HSE06 run on O vacancy with 2 added H near the a-SiO2/a-InGaZnO4 interface (model 2), at a depth of 1.8 Å in amorphous SiO2 from interface 2 (remark: one site in one model; shallow levels aren't counted; the passivant doesn't stay bonded at the defect; its depth differs with its charge) finished: stable charge state at the a-InGaZnO4 VBM = 4 e, stable defect charge for the Fermi level at the bottom of the conduction band of amorphous InGaZnO4 = 2 e